Simulation summary

Ru(0001) (clean) vs. a-HfO2 (6.7 OH nm⁻²), initial uptake of (cyclopentadienyl)tris(dimethylamido)hafnium after the inhibitor 2,2,6,6-tetramethyl-3,5-heptanedione (enol) (100 Pa; a layer with a one-molecule gap in each cell wherever it stays), at 10 Pa precursor by transition-state theory on r²SCAN+rVV10 (no better than guessing on published processes) (remark: this method missed its lab check on sticking probabilities; first steps on ideal surfaces, not a film's selectivity; one patch of a glass that a learned potential made; this approach missed its lab check on selectivity; uptake on Ru(0001) is rough) => log10 of the uptake rate on Ru(0001) over that on HfO2 (150 °C) 0.0